Computed values

We ran TASK on V_O with 2 added H near the a-HfO$_{2}$/a-SiO$_{2}$ interface (1.2 Å deep in a-HfO$_{2}$, measured from interface 1) (remark: one site in one model; a metastable level in HSE06; a nearby site is lower; a lower state of another sort isn't counted; the same calculation in HSE06 missed its lab check) and found that its transition level above valence band of amorphous HfO2 (+2/+1) is 3.81 eV and its transition level above valence band of amorphous HfO2 (+1/0) is 1.80 eV.